Computed values

Q: What does r2SCAN+rVV10 with HSE06 band edges give for vanadium incorporated on the Ga sublattice in ordered Ga<sub>0.5</sub>Al<sub>0.5</sub>Sb in P-4m2, #115 (chemically ordered alloy) (remark: a further charge may be stable; this method missed its lab check)?
A: The maximum stable charge state, q<sub>max</sub> is 0.00 e and the minimum stable charge state is -1 e.

Task: estimate the DD-RSH-CAM result for K<sub>Mo</sub> in 2H-MoSe<sub>2</sub> (remark: a charge may not be stable; a further charge may be stable).
Answer: maximum stable charge state, q<sub>max</sub> 1 e and minimum stable charge state -2 e

Q: What does hybrid DFT (HSE06) give for Se<sub>P</sub> in ordered Ga<sub>0.25</sub>Al<sub>0.75</sub>P in P-43m, #215 (chemically ordered alloy) (remark: a further charge may be stable; this method missed its lab check)?
A: The maximum stable charge state, q<sub>max</sub> is 1 e and the minimum stable charge state is 0.00 e.

Q: What does hybrid DFT (HSE06) give for La<sub>Zn</sub> in ordered ZnSe<sub>0.25</sub>S<sub>0.75</sub> in P-43m, #215 (chemically ordered alloy) (remark: this method missed its lab check)?
A: The maximum stable charge state, q<sub>max</sub> is 1 e and the minimum stable charge state is 0.00 e.

Task: estimate the r2SCAN with HSE06 band edges result for S<sub>O</sub> in zircon-type O<sub>4</sub>SiZr (remark: a further charge may be stable).
Answer: maximum stable charge state, q<sub>max</sub> 4 e and minimum stable charge state 0.00 e

Q: What does hybrid DFT (HSE06) give for interstitial Au in ScAl7N8 in Cm (an ordered alloy) (remark: a lower state may be missing; a charge may not be stable; the carriers may be the host's own; this method missed its lab check)?
A: The maximum stable charge state, q<sub>max</sub> is 3 e.

Q: What does DD-RSH-CAM give for Ti<sub>i</sub> in cubic La<sub>2</sub>O<sub>3</sub> (remark: a lower state may be missing; a further charge may be stable; this method missed its lab check)?
A: The maximum stable charge state, q<sub>max</sub> is 4 e and the minimum stable charge state is 0.00 e.

Task: estimate the r2SCAN+rVV10 with HSE06 band edges result for I on Te's site in rhombohedral Bi2Te3 in R-3m (on the 3a site with 6 Bi neighbours at a mean 3.27 Å) (remark: a further charge may be stable; this method missed its lab check).
Answer: maximum stable charge state, q<sub>max</sub> 1 e and minimum stable charge state 0.00 e

Q: What does hybrid DFT (HSE06) give for Pd<sub>Zn</sub> in ordered Mg<sub>0.125</sub>Zn<sub>0.875</sub>Se in F-43m, #216 (chemically ordered alloy, 4b site, 4 Se neighbors, mean bond length 2.47 Å)?
A: The maximum stable charge state, q<sub>max</sub> is 1 e and the minimum stable charge state is -1 e.

Task: estimate the r2SCAN+rVV10 with HSE06 band edges result for Pd on As's site in monoclinic As2Se3 in P21/c (on the 4e site with 3 Se neighbours at a mean 2.42 Å) (remark: a further charge may be stable).
Answer: maximum stable charge state, q<sub>max</sub> 1 e and minimum stable charge state -3 e

Q: What does hybrid DFT (HSE06) give for Al<sub>i</sub> in ordered Mg<sub>0.5</sub>Zn<sub>0.5</sub>Se in P-4m2, #115 (chemically ordered alloy) (remark: a lower state may be missing; this method missed its lab check)?
A: The maximum stable charge state, q<sub>max</sub> is 3 e and the minimum stable charge state is -1 e.

Q: What does DD-RSH-CAM give for Sb<sub>Al</sub> in ordered In<sub>0.5</sub>Al<sub>0.5</sub>P in P-4m2, #115?
A: The maximum stable charge state, q<sub>max</sub> is 2 e and the minimum stable charge state is -1 e.

Task: estimate the DD-RSH-CAM result for Mg<sub>Ga</sub> in luzonite Ga<sub>0.75</sub>Al<sub>0.25</sub>As in P-43m, #215 (chemically ordered alloy) (remark: this method missed its lab check).
Answer: maximum stable charge state, q<sub>max</sub> 0.00 e and minimum stable charge state -1 e

Task: estimate the hybrid DFT (HSE06) result for interstitial Ag in gamma-InSe in R3m (remark: a lower state may be missing; this method missed its lab check).
Answer: maximum stable charge state, q<sub>max</sub> 1 e and minimum stable charge state 0.00 e

Task: estimate the r2SCAN with HSE06 band edges result for Cr<sub>Al</sub> in Al<sub>5</sub>O<sub>12</sub>Y<sub>3</sub> garnet (site 16a, first coordination shell 6 × O, average site–O distance 1.92 Å) (remark: a charge may not be stable; the carriers may be the host's own; this method missed its lab check).
Answer: maximum stable charge state, q<sub>max</sub> 3 e

Q: What does DD-RSH-CAM give for C<sub>Bi</sub> in ferroelectric Bi<sub>2</sub>O<sub>9</sub>SrTa<sub>2</sub> (remark: a charge may not be stable; a further charge may be stable; this method missed its lab check)?
A: The maximum stable charge state, q<sub>max</sub> is 1 e and the minimum stable charge state is -1 e.

Q: What does hybrid DFT (HSE06) give for Gd<sub>Si</sub> in zircon-type HfO<sub>4</sub>Si (remark: the carriers may be the host's own; a charge may not be stable; not checked against measurements)?
A: The maximum stable charge state, q<sub>max</sub> is 3 e.

Q: What does r2SCAN+rVV10 with HSE06 band edges give for Fe<sub>i</sub> in 2H-MoTe<sub>2</sub> in P6<sub>3</sub>/mmc, #194 (remark: a lower state may be missing; a further charge may be stable)?
A: The maximum stable charge state, q<sub>max</sub> is 1 e.

Task: estimate the hybrid DFT (HSE06) result for B<sub>i</sub> in paraguanajuatite (Bi<sub>2</sub>Se<sub>3</sub>) (remark: a lower state may be missing; a further charge may be stable; this method missed its lab check).
Answer: maximum stable charge state, q<sub>max</sub> 3 e and minimum stable charge state 0.00 e

Task: estimate the r2SCAN+rVV10 with HSE06 band edges result for Te on Sb's site in Al2SbAs in P-4m2 (an ordered alloy) (remark: this method missed its lab check).
Answer: maximum stable charge state, q<sub>max</sub> 1 e and minimum stable charge state 0.00 e

Q: What does hybrid DFT (HSE06) give for Na<sub>i</sub> in ordered In<sub>0.25</sub>Al<sub>0.75</sub>P in P-43m, #215 (chemically ordered alloy) (remark: a lower state may be missing; this method missed its lab check)?
A: The maximum stable charge state, q<sub>max</sub> is 1 e and the minimum stable charge state is 0.00 e.

Q: What does hybrid DFT (HSE06) give for F<sub>Se</sub> in rock-salt PbSe in Fm-3m, #225 (remark: a further charge may be stable; this method missed its lab check)?
A: The maximum stable charge state, q<sub>max</sub> is 1 e and the minimum stable charge state is 0.00 e.

Q: What does DD-RSH-CAM give for Au<sub>i</sub> in ceria (CeO<sub>2</sub>) in Fm-3m, #225 (remark: a further charge may be stable; a lower state may be missing; this method missed its lab check)?
A: The maximum stable charge state, q<sub>max</sub> is 5 e and the minimum stable charge state is 0.00 e.

Task: estimate the hybrid DFT (HSE06) result for K<sub>i</sub> in ferroelectric LiNbO<sub>3</sub> in R3c, #161 (remark: a lower state may be missing; the guest may have taken a host atom's site; a further charge may be stable; this method missed its lab check).
Answer: maximum stable charge state, q<sub>max</sub> 1 e and minimum stable charge state 0.00 e